DFT results

| compound | symmetry | functional | net moment [μB/atom] |
|---|---|---|---|
| C₁₈H₂₀CuN₆O₁₀ | P1̄, #2 | r²SCAN+rVV10 | 0.02 |
| NaNpSe₂ | R3̄m, #166 | r²SCAN+rVV10 | 1.00 |
| 6H-perovskite Ba₃CdRu₂O₉ | - | r2SCAN meta-GGA | 0.00 |
| Gd₂CuPo₂O₆(SO₄)₂ | P1̄, #2 | r²SCAN+U | 0.00 |
| Rb₂PuS₃ | C2/m, #12 | r²SCAN+rVV10 | 0.67 |
| MgZnNiMnTi₄O₁₂ | P1, #1 | r²SCAN+U | 0.00 |
| ScNiRuP₂ | I4̄m2, #119 | r2SCAN meta-GGA | 0.04 |
| CaTiPt | P4/nmm, #129 | r2SCAN meta-GGA | 0.00 |